First-principles data

Task: estimate the DFT (r2SCAN) result for the antipolar o-phase of ZrO2 with space group P 2_1/b 2_1/c 2_1/a (Pbca) (pinned to the (111) surface mesh of the polar phase at -3% biaxial strain, own lowest-energy film orientation) (remark: not checked against measurements).
Answer: relative energy (polar Pca2_1 film = 0) -20.1 meV per formula unit

Task: estimate the DFT (PBEsol) result for P21/c-HfO2 (pinned to the (111) surface mesh of the polar phase at +2% biaxial strain, own lowest-energy film orientation) (remark: not checked against measurements).
Answer: relative energy (polar Pca2_1 film = 0) -21.4 meV per formula unit

Task: estimate the DFT (PBEsol) result for P42/nmc tetragonal Hf0.5Zr0.5O2 containing 6.25% cerium on the metal sites (polar-phase (001) in-plane lattice, ε∥ = -3%, this phase in its lowest-energy epitaxial orientation, single quasirandom Hf15Zr15Ce2O64 supercell) (remark: the same calculation in r2SCAN+rVV10 missed its lab check).
Answer: relative energy (polar Pca2_1 film = 0) 1.4 meV per formula unit

Task: estimate the DFT (PBEsol) result for magnesium-doped tetragonal ZrO2 (space group P42/nmc) with Mg on 3.12% of its cation sites and compensating vacancies on 1.56% of its O sites (polar-phase (111) in-plane lattice, ε∥ = -2%, this phase in its lowest-energy epitaxial orientation, single quasirandom Zr31MgO63 supercell) (remark: the same calculation in r2SCAN+rVV10 missed its lab check).
Answer: relative energy (polar Pca2_1 film = 0) -3.6 meV per formula unit

Task: estimate the DFT (LDA) result for lanthanum-doped Hf0.5Zr0.5O2 in the polar Pca2_1 phase, La on 6.25% of cation sites with compensating V_O on 1.56% of O sites (polar-phase (001) in-plane lattice, ε∥ = +1%, this phase in its lowest-energy epitaxial orientation, single quasirandom Hf15Zr15La2O63 supercell) (remark: not checked against measurements).
Answer: relative energy (polar Pca2_1 film = 0) -5.2 meV per formula unit

Task: estimate the r²SCAN+rVV10 result for scandium-doped tetragonal Hf0.5Zr0.5O2 (space group P42/nmc) with Sc on 6.25% of its cation sites and compensating vacancies on 1.56% of its O sites (polar-phase (111) in-plane lattice, ε∥ = +1%, this phase in its lowest-energy epitaxial orientation, single quasirandom Hf15Zr15Sc2O63 supercell) (remark: this method missed its lab check).
Answer: relative energy (polar Pca2_1 film = 0) 33.0 meV per formula unit

Task: estimate the r²SCAN+rVV10 result for tetragonal (P42/nmc) HfO2 with Mg on 3.12% of the cation sites and compensating vacancies on 1.56% of the O sites (clamped to the polar phase's (111) plane at -3% biaxial strain, in its own lowest orientation, one quasi-random Hf31MgO63 cell) (remark: this method missed its lab check; the tetragonal cell is distorted, and is tetragonal only on average).
Answer: relative energy (polar Pca2_1 film = 0) -12.3 meV per formula unit

Task: estimate the DFT (r2SCAN) result for P42/nmc tetragonal HfO2 containing 6.25% cerium on the metal sites (polar-phase (111) in-plane lattice, ε∥ = +3%, this phase in its lowest-energy epitaxial orientation, single quasirandom Hf30Ce2O64 supercell) (remark: the same calculation in r2SCAN+rVV10 missed its lab check; the tetragonal cell is distorted, and is tetragonal only on average).
Answer: relative energy (polar Pca2_1 film = 0) 7.3 meV per formula unit